At the vdW-DF3-opt2 level, a (10-1)-oriented surface of monoclinic Bi<sub>2</sub>InS<sub>4</sub>Cl (C2/m, no. 12) shows an ionization energy of 6.71 eV.
According to r²SCAN+rVV10, the (001) surface of SnOBr2 (C2/m) has an ionization energy of 7.24 eV.